Compound  Symmetry  Functional  Result
Mg2Pt5Cu  I4/mmm  DFT-r2SCAN  number of electrons in occupied 5d states per Pt atom 9.1; platinum 5d band centre (filled states only, Fermi level at zero) -3.23 eV; number of electrons in occupied 3d states per Cu atom 9.8; copper 3d band centre (filled states only, Fermi level at zero) -2.18 eV
As$_{4}$HfNi$_{2}$Pd$_{2}$TiZr  Pm  DFT-r2SCAN  number of electrons in occupied 5d states per Hf atom 3.1; hafnium 5d band centre (filled states only, Fermi level at zero) -3.40 eV; number of electrons in occupied 4d states per Zr atom 3.1; zirconium 4d band centre (filled states only, Fermi level at zero) -3.03 eV; number of electrons in occupied 3d states per Ti atom 2.9; titanium 3d band centre (filled states only, Fermi level at zero) -2.33 eV